Calculated properties

1. Ba6N3Br2Cl in P-3m1: HSE06 calculated bandgap 1.91 eV
2. Ca2YbSbBr3 in P4/mmm: HSE06 calculated bandgap 1.85 eV
3. C5H10CuO6 in P21: HSE06 calculated bandgap 4.09 eV
4. Sr3Mg7Ge4 in C2/m: HSE06 calculated bandgap 0.00 eV
5. EuSi(PO4)2 in C2/m: HSE06 calculated bandgap 3.79 eV
6. WFeSn in F-43m: HSE06 calculated bandgap 0.87 eV
7. Eu2ZnNiO6 in P21/c: r2SCAN+U calculated bandgap 0.43 eV
8. C13H8N2O5 in Fdd2: HSE06 calculated bandgap 3.42 eV
9. AlSiS in R-3m: HSE06 calculated bandgap 1.49 eV
10. NaMgBeF5 in C2/c: r²SCAN calculated bandgap 8.12 eV
11. Rb3NaPu2O9 in P-3m1: HSE06 calculated bandgap 2.80 eV
12. HoPdAs in Pnma: HSE06 (remark: 4f levels left out) calculated bandgap 0.00 eV